Simulation summary

| Compound | Space group | System | Theory | Result |
|---|---|---|---|---|
| ZnTlAlSe<sub>3</sub>Te | #1 | -1% (001) biaxial strain | DFT (LDA) | calculated minimum direct band gap 0.506 eV |
| Ge4SSeTe2 | Pm, #6 | - | rVV10 | calculated minimum direct band gap 0.748 eV |
| InGaSSe | #160 | - | HSE06+D3(BJ) | calculated minimum direct band gap 1.446 eV; direction-averaged hole mass m<sub>h</sub> (harmonic mean) 0.313 m0 |
| Cd<sub>7</sub>S<sub>2</sub>Te<sub>5</sub> | #160 | - | PBE0+SOC | calculated minimum direct band gap 1.278 eV |